[PBEsol] InAuSc2 (space group P4/mmm), under 0.5 GPa: volume = 20.2 Å^3/atom
[r2SCAN] CaK2Cl4 (space group C2/m): lowest optical phonon frequency at Γ (imaginary shown as negative) = 69.99 cm^-1, orientationally averaged electronic relative permittivity εr,∞ = 2.470, orientationally averaged refractive index in the long-wavelength limit = 1.572
[HSE06] PdZnP (space group F-43m): lowest optical phonon frequency at Γ (imaginary shown as negative) = 101.2 cm^-1
[PBEsol] Al3Fe3Pt2RuTi3 (space group Imm2): ΔE_mix vs. F-43m TiRuFeAl and F-43m TiPtFeAl = -51.47 meV/atom, Hill-averaged Poisson ratio = 0.304, polycrystalline longitudinal sound velocity = 6.039 km s⁻¹, transverse wave speed cT in a polycrystalline solid = 3.204 km s⁻¹, Debye temperature from elastic wave velocities = 451.6 K
[PBEsol] Co2ZrAs2 (space group I4/mmm) (remark: without LO-TO splitting): highest optical phonon frequency at Γ = 329 cm^-1
[PBEsol] Ca6SeTe5 (space group C2/m): bulk modulus B0 = 42 GPa
[PBEsol] VLa2ZnO6 (space group R-3): formation enthalpy = -2.82 eV atom⁻¹
[HSE06] Ba3PbTa2O9 (space group P-3m1): calculated bandgap energy = 3.92 eV